First-principles data

MoTe2(0001) (P6_3/mmc)/MgF2(100) (P4_2/mnm) heterojunction | r²SCAN+rVV10 with HSE06 band edges | VBO (MoTe2 − MgF2): 6.18 eV | CBO (MoTe2 − MgF2): -2.24 eV
BiOCl(001) (P4/nmm)/BiOBr(001) (P4/nmm) heterojunction | r²SCAN+rVV10 with HSE06 band edges | VBO (BiOCl − BiOBr): -0.311 eV | CBO (BiOCl − BiOBr): 0.257 eV
Si3Ge(112) (P-4m2) [diamond structure (110)]/ZnS(110) (F-43m) heterojunction | r²SCAN+rVV10 with HSE06 band edges | VBO (Si3Ge − ZnS): 2.02 eV | CBO (Si3Ge − ZnS): -0.556 eV
ZnGa2S4(100) (I-4)/CdCN2(01-12) (R-3m) heterojunction | r²SCAN+rVV10 with HSE06 band edges | VBO (ZnGa2S4 − CdCN2): -2.25 eV | CBO (ZnGa2S4 − CdCN2): -2.27 eV
TiPtGe(110) (F-43m)/Ge(110) (Fd-3m) heterojunction | r²SCAN+rVV10 with HSE06 band edges | VBO (TiPtGe − Ge): 0.0516 eV | CBO (TiPtGe − Ge): 0.885 eV
Ta2O5(110) (C2/c)/BaO2(001) (I4/mmm) heterojunction | r²SCAN+rVV10 with HSE06 band edges | VBO (Ta2O5 − BaO2): -0.447 eV | CBO (Ta2O5 − BaO2): 0.383 eV
Na2S5(110) (Pnma)/La2O3(110) (Ia-3) heterojunction | r²SCAN+rVV10 with HSE06 band edges | VBO (Na2S5 − La2O3): 0.370 eV | CBO (Na2S5 − La2O3): -1.76 eV
Fm-3m LiF(100) on P-4m2 AlGaAs2(001) [zincblende (100)] | r²SCAN+rVV10 with HSE06 band edges | VBO (LiF − AlGaAs2): -5.68 eV | CBO (LiF − AlGaAs2): 4.42 eV
AgInSe2(110) (I-42d)/Mg2Sn(110) (Fm-3m) heterojunction | r²SCAN+rVV10 with HSE06 band edges | VBO (AgInSe2 − Mg2Sn): -1.11 eV | CBO (AgInSe2 − Mg2Sn): -0.269 eV
XeF4(10-2) (P2_1/c)/BaTiO3(110) (P4mm) heterojunction | r²SCAN+rVV10 with HSE06 band edges | VBO (XeF4 − BaTiO3): -0.792 eV | CBO (XeF4 − BaTiO3): 0.571 eV
MoO3(100) (Pnma)/Si(110) (Fd-3m) heterojunction | r²SCAN+rVV10 with HSE06 band edges | VBO (MoO3 − Si): -2.47 eV | CBO (MoO3 − Si): -0.380 eV
CdSe(110) (F-43m)/Bi2Ti4O11(201) (C2/c) heterojunction | r²SCAN+rVV10 with HSE06 band edges | VBO (CdSe − Bi2Ti4O11): 1.51 eV | CBO (CdSe − Bi2Ti4O11): -0.661 eV
Zn2SnO4(010) (Imma) [spinel (110)]/ScNiSb(110) (F-43m) heterojunction | r²SCAN+rVV10 with HSE06 band edges | VBO (Zn2SnO4 − ScNiSb): -2.98 eV | CBO (Zn2SnO4 − ScNiSb): -0.522 eV
Pm-3m BaZrO3(110) on P-4m2 AlInP2(100) [zincblende (110)], fit 2 | r²SCAN+rVV10 with HSE06 band edges | VBO (BaZrO3 − AlInP2): -2.89 eV | CBO (BaZrO3 − AlInP2): -0.395 eV
K2PtCl4(001) (P4/mmm)/Al2O3(01-12) (R-3c) heterojunction | r²SCAN+rVV10 with HSE06 band edges | VBO (K2PtCl4 − Al2O3): 1.02 eV | CBO (K2PtCl4 − Al2O3): -4.10 eV
Ca2Si(100) (Pnma)/WSe2(0001) (P6_3/mmc) heterojunction | r²SCAN+rVV10 with HSE06 band edges | VBO (Ca2Si − WSe2): 1.25 eV | CBO (Ca2Si − WSe2): 0.510 eV
P-43m Cu3TaTe4(110) on I-42d CuGaS2(101) | r²SCAN+rVV10 with HSE06 band edges | VBO (Cu3TaTe4 − CuGaS2): 0.223 eV | CBO (Cu3TaTe4 − CuGaS2): -0.328 eV
Sr3V2O8(01-12) (R-3m)/NiF2(100) (P4_2/mnm) heterojunction | r²SCAN+rVV10 with HSE06 band edges | VBO (Sr3V2O8 − NiF2): 0.563 eV | CBO (Sr3V2O8 − NiF2): -0.193 eV
SrCuAs(0001) (P6_3/mmc)/BaMg2Bi2(0001) (P-3m1) heterojunction | r²SCAN+rVV10 with HSE06 band edges | VBO (SrCuAs − BaMg2Bi2): -0.471 eV | CBO (SrCuAs − BaMg2Bi2): -0.517 eV
HfSiO4(110) (I4_1/amd)/Al4CO4(010) (Cmc2_1) heterojunction | r²SCAN+rVV10 with HSE06 band edges | VBO (HfSiO4 − Al4CO4): -0.528 eV | CBO (HfSiO4 − Al4CO4): 1.55 eV
LaAlO3(10-14) (R-3c)/Nb2O5(100) (C2/c) heterojunction | r²SCAN+rVV10 with HSE06 band edges | VBO (LaAlO3 − Nb2O5): 0.0197 eV | CBO (LaAlO3 − Nb2O5): 1.16 eV
CaTiO3(001) (Pnma)/CuInS2(110) (I-42d) heterojunction | r²SCAN+rVV10 with HSE06 band edges | VBO (CaTiO3 − CuInS2): -2.53 eV | CBO (CaTiO3 − CuInS2): 0.211 eV
Rb2P3(111) (Fmmm)/RuSe2(100) (Pa-3) heterojunction | r²SCAN+rVV10 with HSE06 band edges | VBO (Rb2P3 − RuSe2): 1.19 eV | CBO (Rb2P3 − RuSe2): 1.32 eV
ZnSe(111)A (F-43m)/RuAl2(001) (Fddd) heterojunction | r²SCAN+rVV10 with HSE06 band edges | VBO (ZnSe − RuAl2): -0.717 eV | CBO (ZnSe − RuAl2): 1.03 eV